r²SCAN run on substitutional Si on the Ti site at the Σ5 (310)/[001] STGB of rock-salt TiN, solute coverage of one atom per 0.57 nm² (remark: not checked against measurements) finished: segregation energy from a substitutional site in bulk TiN (negative if bound) (most stable site) = -0.46 eV